DFT results

formula & system & method & remark & activation barrier [eV] \\
\hline
α-cristobalite SiO2(101) with single silanols (one OH per surface Si) at 4.9 per nm² & reaction O-Zr(NMe2)3* → O-Zr(NMe2)(NMeCH2)* + HNMe2 (hydrogen transfer between ligands; following O-H* + Zr(NMe2)4 → O-Zr(NMe2)3* + HNMe2; the grafted Zr is bonded to one O and one OH of the surface), 1.63 nm² surface cell & r2SCAN+rVV10 & not checked against measurements; a lower path may exist & 1.32 \\